DFT results

We ran r2SCAN on HSE06 geometries on substitutional F on the O site adjacent to substitutional Sc on the Hf site (F_O–Sc_Hf) in hafnium zirconate (Pc) (polar orthorhombic phase, Hf and Zr in alternate (001) planes, charge -1, spin 1/2, on the O site with 2 Hf and 1 Zr at a mean 2.11 Å, about C1 symmetry, nucleus: Sc with 6 O at 2.11 to 2.34 Å and 1 F at 2.13 Å, part of the defect, 3.97 Å from the atom with the most spin) (remark: not checked against measurements) and found that its quadrupole coupling eQVzz/h of ⁴⁵Sc is 12.7 MHz.